Calculations on a neutral Te atom on Si's site in clean Si(001)-(2×1) whose top two atomic layers are Ge (surface cell area 2.36 nm²) with r2SCAN+rVV10 (remark: includes a rearrangement of the surface) yield a mean length of the Te atom's bonds to the host (in the third atomic layer (under a dimer row)) of 2.76 Å.